First-principles data

Compound; Space group; Case; lab value; Theory; Remark; Result
Li2PbO3 (lithium metaplumbate); C2/c; (010) face, 9.3 Å thin film; -; HSEsol; -; electron affinity 3.70 eV
Cu3Au5; Cmmm; Cd substituting for Au (Cd_{Au}) (site 1 of 3), on 1 of 20 sublattice sites; -; HSEsol; -; density of states within about 0.4 eV of the Fermi level 0.216 states/eV per atom
wadsleyite (Mg2SiO4); Imma; Nb substituting for Si, 1 in 4; -; CAM-B3LYP; -; "calculated gap between filled and empty levels 5.552 eV; net spin moment of the cell 1 μB; largest spin moment on one atom 0.732 μB"
La2AsBi; R-3m; (11-20) surface, 8.9 Å film; -; HSE06; -; calculated band gap 0.34 eV
Ca5Se4Te; I4/m; neutral H interstitial (H_{i}), supercell of 30 atoms; -; HSE06; doubtful; calculated widest gap near the Fermi level 1.433 eV
stannite HgCu2SiTe4; I-42m; (100) face, 9.1 Å thin film; -; HSE12; -; calculated smallest direct gap 0.650 eV
Au2Pd9Mn; P4/mmm; Pt substituting for Au (Pt_{Au}), on 1 of 8 sublattice sites; -; r2SCAN+rVV10; doubtful: it includes the strain energy of another functional's geometry; substitution energy 0.25 eV
BiCa2SbO7; Imma; -; -; SevenNet-0 (machine-learned potential); -; volume 14.0 Å³ per atom
ZnCo2Si; P4/mmm; (110) face, 3.8 Å thin film; -; HSE06; -; density of states within about 0.2 eV of the Fermi level 0.505 states/eV per atom
Fe3Al (triiron aluminide); P63/mmc; -; Fe3Al (D03, Fm-3m): ordered moment 1.46 μB (for Fe, 298 K, A site, neutron diffraction); MGGAC; -; "density of states within about 0.2 eV of the Fermi level 0.576 states/eV per atom; spin polarisation near the Fermi level -34.06 %; largest spin moment on one atom 2.662 μB"
Zn6AgPt5; Cmmm; neutral Pt-site vacancy (V_{Pt}) (site 1 of 3), supercell of 36 atoms; -; BEEF-vdW; -; density of states within about 0.4 eV of the Fermi level 0.251 states/eV per atom
BiInMg; Pnma; neutral In antisite on the Bi site (In_{Bi}), 24-atom simulation cell, with respect to the elemental phases; -; PBEsol; -; defect formation energy 0.55 eV
AlGaAs2; P3m1; neutral Ga-site vacancy (V_{Ga}) (site 1 of 3), 48-atom simulation cell, with respect to the elemental phases; -; mBEEF; doubtful: it includes the strain energy of another functional's geometry; defect formation energy 3.77 eV
CdS (cadmium sulphide); R3m; neutral Cd-site vacancy (V_{Cd}) (site 2 of 3), supercell of 24 atoms; -; PBEsol+SOC; doubtful: the moment doesn't fit the electron count, so bands are partly filled on this k-mesh; "net spin moment of the cell 1.485 μB; largest spin moment on one atom 0.230 μB; largest orbital moment on one atom, in size 0.003 μB"
Cd3MgB8; P6/mmm; -; -; PBEsol; -; "density of states within about 0.4 eV of the Fermi level 0.219 states/eV per atom; energy of mixing from MgB2 and CdB2 in the P6/mmm structure 6.655 meV/atom"
Bi2PtSr6; P-62m; neutral Sr antisite on the Bi site (Sr_{Bi}), 27-atom simulation cell, with respect to the elemental phases; -; PET-MAD-S 1.6 (machine-learned potential); -; defect formation energy 4.14 eV
Pb2CaTe3; -; (010) surface slab, ~10 Å thick; -; r2SCAN; -; calculated band gap 1.21 eV
CoTaSi; Pnma; Ge substituting for Si (Ge_{Si}), on 1 of 8 sublattice sites; -; MACE-MPA-0 (machine-learned potential); -; substitution energy 0.96 eV
Al3InAs3Sb; P3m1; (11-20) face, 10.4 Å thin film; -; N12-SX; -; calculated band gap 1.66 eV
FePdOTe; P4/nmm; -; -; r2SCAN; doubtful: it relaxed to a cell whose proportions differ from the given one's by over 8%; "density of states within about 0.2 eV of the Fermi level 0.431 states/eV per atom; spin polarisation near the Fermi level -22.60 %; largest spin moment on one atom 3.718 μB"
In2AgNaTe4; I-42m; (100) face, 16.0 Å thin film; -; PBEsol+D3(BJ); -; ionization potential 4.63 eV
CdSiSbAs; I212121; -; -; HSE06; -; elastic Debye temperature 267.5 K
Rh5Zn4Si; P4/mmm; -; -; r2SCAN; -; energy of formation -0.57 eV per atom
Au2SrSiSe4; I222; (010) face, 15.4 Å thin film; -; HSE06; -; ionization potential 5.87 eV
layered perovskite Sr2RuO4; I4/mmm; Y substituting for Ru, 1 in 5; -; r2SCAN; -; substitution energy -5.42 eV
Zn6Mg6Ca; P6/mmm; (10-11) face, 12.6 Å thin film; -; r2SCAN; -; "mean distance to the nearest neighbour 2.773 Å; distance between the film's outermost nuclei 11.88 Å; shortest distance between two atoms 2.567 Å"
Cu19Ag; P-1; Li substituting for Cu (Li_{Cu}) (site 9 of 10), on 1 of 38 sublattice sites; -; HSE06; -; substitution energy -0.15 eV
W2B (ditungsten boride); I4/mcm; Re substituting for W (Re_{W}), on 1 of 16 sublattice sites; -; LDA; -; density of states within about 0.4 eV of the Fermi level 0.563 states/eV per atom
Ni6CoTi; P4/mmm; -; -; PBEsol; -; "density of states within about 0.4 eV of the Fermi level 1.122 states/eV per atom; spin polarisation near the Fermi level -55.98 %; largest spin moment on one atom 1.881 μB"
CdZn2S3; R3m; neutral Zn vacancy (site 1 of 2), 24-atom cell; -; LDA; -; "calculated widest gap near the Fermi level 1.615 eV; calculated gap between filled and empty levels 0.000 eV"
zinc-blende GaP; F-43m; Pd substituting for Ga, 1 in 27; -; rVV10; -; calculated gap between filled and empty levels 0.000 eV
LiO8; P-1; -; -; rVV10; doubtful: a missing or small moment may come from starting with too little spin, or none; "lattice constant a 4.091 Å; lattice constant b 4.984 Å; lattice constant c 4.988 Å"